crystal  space group  functional  V/N [Å3/atom]
hexagonal B2NAs  P-6m2  rev-vdW-DF2  13